Simulation summary

With r2SCAN, we obtain for SnWO5 [Pm] (+0.75% biaxial strain in the (010) plane) a longest distance from W to its first shell of neighbours of 2.057 Å and a strain normal to the (010) plane of -0.170 %.
With PBE, we obtain for SnHfO4 [Cmmm] (+2% isotropic strain within the (001) plane) an energy relative to the unstrained cell of 9.429 meV/atom and a mean in-plane stress, positive in tension of 5.764 GPa.
Calculations on ZnCo3F8 [P2/m] with PBE yield an energy of formation of -1.87 eV per atom.
With GW (G0W0 from PBE), we obtain for Cs2Te [P63/mmc] a calculated smallest direct gap of 3.172 eV. Experimentally, Cs2Te (Pnma) has a band gap of 3.3 eV.
Calculations on ScTaB2 [Pmn21] (+0.75% biaxial strain in the (010) plane) with PBEsol yield a longest distance from Ta to its first shell of neighbours of 2.642 Å and a strain normal to the (010) plane of -0.394 %.
With HSE06@PBE, we obtain for beta-Si3N4 [P63/m] (+1.2% biaxial strain in the (0001) plane) a calculated smallest direct gap of 6.115 eV. As measured, unstrained Si3N4 (c (cubic), Fd-3m) has a band gap of 4.8 eV.
Calculations on MnHfSr2O6 [P4/mmm] (initial space group P4/mmm) with AM05 (remark: not the ground state) yield a largest spin moment on one atom of 2.624 μB.
Calculations on Na4B2O5 [C2/c] with r2SCAN yield a calculated smallest direct gap of 4.303 eV.